When the aqueous oxidation of the Si-Si bond of Si(OH)3-SiH2BH3⁻ (a cluster model of boron-doped silicon) by peracetic acid (single-step oxidation in 1 M etchant, 3 extra water molecules treated explicitly) is calculated with B3LYP-D4/C-PCM (remark: this method missed its lab check), the Gibbs energy rise at 25 °C (between the two points that set ωB97M-V's barrier) is 74.3 kJ/mol.
We ran B3LYP-D4/C-PCM on Si–O bond cleavage in Si(CH3)3-OSi(CH3)3 via acid hydrolysis with H3O⁺ in water (extra explicit H2O: 3, etchant: 1 mol/L, pathway: direct, no adduct) (remark: this method missed its lab check; a structure keeps a stray imaginary mode; probably too high, as the hydronium must stay beside the bond) and found that its Gibbs energy rise at 25 °C (between the two points that set ωB97M-V's barrier) is 94.6 kJ/mol.